DFT results

With RPBE ΔSCF on r2SCAN+rVV10 geometries, we obtain for a surface W atom (bonded to 10 W, and to 3 C of the adsorbate; 0.1 Å above the adsorbate-free surface's top heavy atom) beside intact adsorbed Mo(C6H6)2 on bare W(110) (coverage 0.88 per nm²) (remark: its lab check passed, but had no case like this; partly dissociated, with a bond stretched by over 18%) a W 4f7/2 binding energy (referenced to the Fermi level, calibrated to one measured line) of 31.28 eV and a W 4f7/2 relative binding energy (substrate line set to zero) of -0.11 eV.